DFT results

orthorhombic Bi2 F1 O5 Ta1 (Pca21, orthorhombic) was studied in r2SCAN shifted to the HSE06 gap, where its onset of direct absorption at 1 per μm equals 4.59 eV, its calculated onset above band gap equals 0.64 eV, its onset of direct absorption at 10 per μm equals 4.96 eV, its direct absorption at 589 nm equals 0.00 per μm and its efficiency of an ideal solar cell 0.5 μm thick by direct absorption equals 0.0 %.
rhombohedral At1 La1 S1 (R-3m, rhombohedral) was studied in r2SCAN+rVV10 shifted to the HSE06 gap, where its onset of direct absorption at 1 per μm equals 3.70 eV, its calculated onset above band gap equals 0.60 eV, its onset of direct absorption at 10 per μm equals 3.90 eV, its direct absorption at 589 nm equals 0.00 per μm and its efficiency of an ideal solar cell 0.5 μm thick by direct absorption equals 0.5 %.
Ca2LaSbO6 (P21/c) was studied in r2SCAN shifted to the HSE06 gap, where its onset of direct absorption at 1 per μm equals 5.96 eV, its calculated onset above band gap equals 0.61 eV, its onset of direct absorption at 10 per μm equals 6.40 eV, its direct absorption at 589 nm equals 0.00 per μm and its efficiency of an ideal solar cell 0.5 μm thick by direct absorption equals 0.0 %.
Within r2SCAN+rVV10 shifted to the HSE06 gap, C10H14O5 (P-1) is found to have an onset of direct absorption at 1 per μm of 4.63 eV, a calculated onset above band gap of 0.20 eV, an onset of direct absorption at 10 per μm of 5.00 eV, a direct absorption at 589 nm of 0.00 per μm and an efficiency of an ideal solar cell 0.5 μm thick by direct absorption of 0.0 %.
europium chlorapatite (Eu5(PO4)3Cl) was studied in r2SCAN shifted to the HSE06 gap, where its onset of direct absorption at 1 per μm equals 3.31 eV, its calculated onset above band gap equals 0.34 eV, its onset of direct absorption at 10 per μm equals 3.59 eV, its direct absorption at 589 nm equals 0.00 per μm and its efficiency of an ideal solar cell 0.5 μm thick by direct absorption equals 2.2 %.
Within r2SCAN+rVV10 shifted to the HSE06 gap, monoclinic Cl7 Rb3 Th1 (Cm, monoclinic) is found to have an onset of direct absorption at 1 per μm of 5.88 eV, a calculated onset above band gap of 0.09 eV, an onset of direct absorption at 10 per μm of 6.39 eV, a direct absorption at 589 nm of 0.00 per μm and an efficiency of an ideal solar cell 0.5 μm thick by direct absorption of 0.0 %.
trigonal F6 S2 Sn1 Zn3 (P-3m1, trigonal) was studied in r2SCAN shifted to the HSE06 gap, where its onset of direct absorption at 1 per μm equals 4.74 eV, its calculated onset above band gap equals 0.20 eV, its onset of direct absorption at 10 per μm equals 5.27 eV, its direct absorption at 589 nm equals 0.00 per μm and its efficiency of an ideal solar cell 0.5 μm thick by direct absorption equals 0.0 %.
triclinic Ag2 Nb4 O19 Se4 (P-1, triclinic) was studied in r2SCAN shifted to the HSE06 gap, where its onset of direct absorption at 1 per μm equals 3.27 eV, its calculated onset above band gap equals 0.18 eV, its onset of direct absorption at 10 per μm equals 4.77 eV, its direct absorption at 589 nm equals 0.00 per μm and its efficiency of an ideal solar cell 0.5 μm thick by direct absorption equals 2.0 %.